DFT results

## 4H-SiC in P63mc, As on Si's site next to interstitial N, 4H polytype, charge +1, spin 1/2, on the quasi-cubic site of Si, about C1 symmetry
DD-PBE0 on HSE06 geometries results
net spin on all the As atoms: 0.00 electrons
net spin on all the C atoms: 0.81 electrons
net spin on all the N atoms: 0.08 electrons
net spin on all the Si atoms: 0.10 electrons

## zinc-blende gallium(III) arsenide in F4̄3m, #216, pair made of a substitutional nitrogen impurity at the arsenic site and an arsenic vacancy (NAs–VAs), spin-1/2 center with charge 0 and roughly C1 symmetry
DD-PBE0 on HSE06 geometries results
remark: this charge is never the stable one
net spin on all the As atoms: 0.32 electrons
net spin on all the Ga atoms: 0.61 electrons
net spin on all the N atoms: 0.08 electrons

## α-quartz silicon dioxide in P3₂21, #154, pair made of a substitutional arsenic impurity at the silicon site and a substitutional carbon impurity at the silicon site (AsSi–CSi), spin-1/2 center with charge 0 and roughly C1 symmetry
r2SCAN on HSE06 geometries results
remark: this charge is never the stable one
net spin on all the As atoms: 0.37 electrons
net spin on all the C atoms: 0.00 electrons
net spin on all the O atoms: 0.63 electrons
net spin on all the Si atoms: 0.01 electrons